DFT results

tetragonal MoSi2 (space group I4/mmm), Mo_Si defect by PBEsol + dilute-defect thermodynamics with r2SCAN vibrations (remark: not checked against measurements; may not be converged with the cell's size) -> log10 of the equilibrium concentration per lattice site at 400 °C (stoichiometric crystal) -33.1, log10 of the equilibrium concentration per lattice site at 400 °C (0.2 at.% excess Mo) -2.7, log10 of the equilibrium concentration per lattice site at 400 °C (0.2 at.% excess Si) -54.9